Calculated properties

- bare Rh(111), ordered monolayer of the carboxylic acid C12H24O3 (R-COOH → RCOO* + ½ H2, R = 11-hydroxyundecyl): BEEF-vdW on rev-vdW-DF2 geometries (remark: this kind of calculation missed its lab check) packing density with the lowest energy per molecule (out of 4.02, 4.6 and 5.36) 4.02 molecules/nm²
- α-alumina (R$\bar{3}$c), Hf$_{\mathrm{Al}}$–Zn$_{\mathrm{Al}}$, in its lowest form at each charge: DD-r2SCAN (remark: not checked against measurements) lowest principal value of the elastic dipole (positive if it expands the crystal) (charge 0) 22.3 eV, middle principal value of the elastic dipole (positive if it expands the crystal) (charge 0) 29.0 eV, highest principal value of the elastic dipole (positive if it expands the crystal) (charge 0) 29.0 eV
- cubic Ni$_{3}$Si (trinickel silicide) (Pm$\bar{3}$m), Pd solute, rich limits set by the pure elements or spontaneous vacancies, ignoring other compounds: r²SCAN (remark: not checked against measurements) equilibrium activation energy of diffusion as an interstitial, from its most stable site (Ni-rich) 4.92 eV, equilibrium activation energy of diffusion as an interstitial, from its most stable site (Si-rich) 5.50 eV
- CF$_{2}$ on hydroxylated m-ZrO$_{2}$($\bar{1}$11) (2.3 terminal OH, 2.3 bridging OH, 2.3 H$_{2}$O per nm²), coverage 0.75 per nm², reacted: CHF2 (with H from the surface, on O and Zr): RPBE-D3//r2SCAN+rVV10 (remark: not checked against measurements; other products may be lower) reactive adsorption energy from the gas (negative if exothermic) -2.88 eV
- amorphous In-Ga oxide (In:Ga = 2:1), In atom (with a share of the trapped electrons; neighbours O at 2.12, 2.16, 2.24 and 2.29 Å; nearest metal In at 3.07 Å; 1.69 Å from the defect) at an O vacancy (charge 0; the missing O was bonded to 4 In; nearest metals In at 1.7 Å, In at 1.9 Å, In at 2.3 Å, In at 2.4 Å and Ga at 3.5 Å): r²SCAN (remark: such values missed their lab check, which had only other elements; a learned potential made the glass; it may ionize in a larger cell) quadrupole coupling C_Q of ¹¹⁵In 168 MHz, field-gradient asymmetry η 0.78
- [Ir(C$_{6}$H$_{5}$N$_{3}$)(OH)(H$_{2}$O)$_{4}$]²⁺ in aqueous solution, octahedral, singlet, ligand bound by 1 ring N, protonated at ring N; ligand, in any protonation state: benzotriazole: ωB97M-V/SMD//B3LYP-D4 with no outer waters intrinsic atomic orbital charge on Ir 1.33 e, intrinsic atomic orbital charge on the benzotriazole ligand 0.32 e, mean intrinsic atomic orbital charge per water ligand 0.22 e, intrinsic atomic orbital charge on the hydroxide ligand -0.54 e, intrinsic atomic orbital charge on the most positive H 0.452 e
- amorphous In-Ga-Zn oxide (In:Ga:Zn = 3:2:1), In atom (neighbours O at 2.08, 2.13, 2.22, 2.26, 2.27 and 2.58 Å; nearest metal In at 3.17 Å; 2.59 Å from the defect) at interstitial H (charge +1; as a hydroxyl; nearest metals Ga at 2.4 Å, Zn at 2.4 Å, Zn at 2.6 Å, In at 2.6 Å and In at 2.7 Å): HSE06 on r2SCAN geometries (remark: such values missed their lab check, which had only other elements; a learned potential made the glass) quadrupole coupling C_Q of ¹¹⁵In -241 MHz, field-gradient asymmetry η 0.87
- amorphous In-Ga-Zn oxide (In:Ga:Zn = 3:1:1), O atom (bonded to 3 In and 1 Zn; 3.61 Å from the defect) at an O vacancy holding one H (charge +1; as H on metal; the missing O was bonded to 2 In, 1 Ga and 1 Zn; nearest metals Ga at 1.8 Å, Zn at 2.3 Å, In at 2.6 Å, In at 2.9 Å and In at 3.1 Å): LAK on r2SCAN geometries (remark: such values missed their lab check; a learned potential made the glass) quadrupole coupling C_Q of ¹⁷O 2.15 MHz